Computed values

TASK predicts that elpasolite Cs₂NaYBr₆ (remark: doubtful) has an electron effective mass of 1.77 m₀.
PBEsol gives wurtzite AlN (-1% (0001) biaxial strain) an electron effective mass of 0.30 m₀.
PBE gives MgZnSSe (Pmm2, #25) an electron effective mass of 0.18 m₀.
PBEsol predicts that rock-salt CaSe (Fm-3m, #225) (-3% (001) biaxial strain) (remark: doubtful) has an electron effective mass of 0.36 m₀.
PBEsol gives Ca₂AsCl (R-3m, #166) an electron effective mass of 0.44 m₀.
GLLB-SC gives cubic K₃Bi (at a pressure of 1.5 GPa) an electron effective mass of 0.17 m₀.
PBE gives Ruddlesden-Popper Sr2TiO4 (I4/mmm) (-2% biaxial strain in the (001) plane) (remark: doubtful) an electron effective mass of 0.58 m₀.
PBE+SOC predicts that Ga₂InN₃ (P3m1, #156) has an electron effective mass of 0.06 m₀.
LDA gives GaAl2P3 (I-4m2) (+1.6% uniaxial strain along [001], other dimensions held) an electron effective mass of 0.34 m₀.
r²SCAN predicts that AlB2N2P (I-4m2) has an electron effective mass of 0.35 m₀.
LAK predicts that Sc₃AlN₄ (I4/mmm, #139) (+1% equibiaxial strain in (001), other strain components zero) has an electron effective mass of 0.31 m₀.
PBE gives BN (F-43m, #216) (+3% (110) biaxial strain) an electron effective mass of 0.39 m₀.
PBE+D3 gives B1 BaS (-1% (001) biaxial strain) (remark: doubtful) an electron effective mass of 0.40 m₀.
PBE predicts that rock-salt CaS (Fm-3m) has an electron effective mass of 0.43 m₀.
PBE predicts that ZnGeN2 (R-3m) (+1.2% biaxial strain in the (0001) plane) has an electron effective mass of 0.45 m₀.
PBE predicts that zircon-type YAsO₄ (I4₁/amd, #141) has an electron effective mass of 0.48 m₀.
PBE gives cubic BaCl₂ an electron effective mass of 0.40 m₀.
PBEsol gives ZrO₂ (P4₂/nmc, #137) (+3% uniaxial deformation along [110]) an electron effective mass of 0.73 m₀.
r²SCAN predicts that rosiaite (PbSb₂O₆) has an electron effective mass of 0.41 m₀.
PBEsol gives InAl3As4 (R3m) an electron effective mass of 0.08 m₀.
optB88-vdW predicts that chalcopyrite LiGaTe2 (I-42d) (at 0.5 GPa) (remark: doubtful) has an electron effective mass of 0.20 m₀.
PBE predicts that In₂BP₃ (I-4m2, #119) (remark: doubtful: the gap is so narrow that the bands may be inverted) has an electron effective mass of 0.12 m₀.
WC gives antifluorite Rb₂Se (Fm-3m, #225) an electron effective mass of 0.32 m₀.
PBE gives TiSi₃C₄ (P-4m2, #115) (+2% equibiaxial strain in (001), other strain components zero) an electron effective mass of 0.39 m₀.